NaO7P2Yb (P2_1/c); DFT (r2SCAN); magnetization 0.077 T
Br6CsUV (P312); r²SCAN+U+rVV10; average electron effective mass 12.00 mₑ
Mg2Rh5Si3 (Cmc21); DFT (r2SCAN); formation energy from the elements -0.76 eV/atom
As4CaCu6 (I4/mmm); DFT (r2SCAN); dNN(Cu–As) 2.43 angstrom; dNN(Ca–As) 3.15 angstrom